First-principles data

| crystal | case | method | remark | change in the electron barrier on polarization switching (pointing away from the electrode minus toward it) [eV] | change in the electron barrier on polarization switching (pointing away from the electrode minus toward it, scaled to a thick film) [eV] | effective screening length [Å] |
|---|---|---|---|---|---|---|
| short-circuited Mo(110)/Pca2_1-HfO2(001)/Mo(110) heterostructure | 8 cation planes thick, bcc Mo strained to fit the film, abrupt single-domain model, polarization counted from cubic fluorite | r2SCAN+rVV10 | this method missed its lab check; includes any change in the interface's bonding | -0.23 | -0.21 | -0.017 |
| a shorted capacitor of polar (Pca21) Hf0.5Zr0.5O2 (001) between Si-ended MoSi2(001) electrodes | 8 cation planes thick, ordered alloy, tetragonal MoSi2 strained to fit the film, abrupt single-domain model, polarization counted from cubic fluorite | r2SCAN+rVV10 | this method missed its lab check; includes any change in the interface's bonding | -0.68 | -0.57 | -0.046 |